Computed values

rutile TiO2 [P42/mnm, tetragonal], tantalum at the titanium position, charge 0, spin 1/2, about C2v symmetry, nucleus: Ti with 6 O at 1.93 to 2.00 Å, 3.56 Å from the atom with the most spin, mean of 2 alike | DFT-HSE06 (remark: hardly checked against measurements for such a metal; the defect's images may have set the spin's place; much of the isotropic part may be the PAW potential's error; the orbital term is left out, and may be large) | smallest-magnitude principal value of the ⁴⁷Ti hyperfine tensor -1.98 MHz | intermediate-magnitude principal value of the ⁴⁷Ti hyperfine tensor -2.29 MHz | ⁴⁷Ti principal hyperfine coupling constant (largest in magnitude) -3.33 MHz | core-polarization contribution to the ⁴⁷Ti isotropic hyperfine coupling 1.05 MHz